Simulation summary

Task: estimate the r2SCAN on HSE06 geometries result for Lu on Hf's site next to W on Hf's site in monoclinic HfO2 in P21/c (charge 0, spin 1/2, about C1 symmetry, nucleus: O with 1 W at 1.96 Å, 1 Hf at 2.04 Å and 1 Lu at 2.17 Å, 1.96 Å from the atom with the most spin) (remark: in a test radical the isotropic part was over 25% off the all-electron value).
Answer: ¹⁷O isotropic hyperfine coupling constant -1.13 MHz and ¹⁷O anisotropic hfi parameter (A∥ − a)/2 -4.00 MHz

Task: estimate the PBEsol on HSE06 geometries result for Ti<sub>Mg</sub>-Ga<sub>Mg</sub> in magnesium oxide (charge 0, spin 1/2, about C2v symmetry, nucleus: O with 1 Ga at 2.08 Å and 5 Mg at 2.12 to 2.15 Å, 4.35 Å from the atom with the most spin, mean of 2 alike) (remark: this charge is never the stable one).
Answer: ¹⁷O isotropic hyperfine coupling constant 11.5 MHz, ¹⁷O anisotropic hfi parameter (A∥ − a)/2 1.08 MHz, ¹⁷O nuclear quadrupole coupling e²Qq/h -1.91 MHz and spin density integrated over the atom's Voronoi cell -0.009 electrons

Task: estimate the HSE result for Si<sub>Zr</sub>-Ge<sub>Zr</sub> in monoclinic zirconia (charge -1, spin 1/2, about C1 symmetry, nucleus: O with 1 Ge at 1.87 Å and 2 Zr at 2.09 to 2.13 Å, 1.87 Å from the atom with the most spin) (remark: this charge is never the stable one).
Answer: ¹⁷O isotropic hyperfine coupling constant -18.8 MHz, ¹⁷O anisotropic hfi parameter (A∥ − a)/2 -9.77 MHz, ¹⁷O nuclear quadrupole coupling e²Qq/h -2.89 MHz, electric field gradient asymmetry parameter 0.67, spin density integrated over the atom's Voronoi cell 0.056 electrons and local s-channel spin population (PAW-sphere projection) 0.002 electrons

Task: estimate the PBEsol on HSE06 geometries result for O<sub>i</sub>-Cl<sub>O</sub> in α-alumina (charge 0, spin 1/2, about C1 symmetry, nucleus: O with 4 Al at 1.78 to 2.03 Å, 2.2 Å from the atom with the most spin) (remark: this charge is never the stable one).
Answer: ¹⁷O isotropic hyperfine coupling constant -24.0 MHz, ¹⁷O anisotropic hfi parameter (A∥ − a)/2 -7.07 MHz, ¹⁷O nuclear quadrupole coupling e²Qq/h 1.73 MHz and spin density integrated over the atom's Voronoi cell 0.041 electrons

Q: What does DD-PBE0 on HSE06 geometries give for Si<sub>Hf</sub>-C<sub>O</sub> in ordered Hf<sub>0.5</sub>Zr<sub>0.5</sub>O<sub>2</sub> in Pc (polar orthorhombic phase, Hf and Zr in alternate (001) planes, charge -1, spin 1/2, on the O site with 2 Hf and 2 Zr at a mean 2.19 Å, about C1 symmetry, nucleus: O with 1 Si at 1.68 Å and 2 Zr at 2.07 to 2.27 Å, 2.64 Å from the atom with the most spin) (remark: this charge is never the stable one)?
A: The ¹⁷O isotropic hyperfine coupling constant is -13.1 MHz, the ¹⁷O anisotropic hfi parameter (A∥ − a)/2 is -4.91 MHz, the ¹⁷O nuclear quadrupole coupling e²Qq/h is 3.15 MHz and the spin density integrated over the atom's Voronoi cell is 0.031 electrons.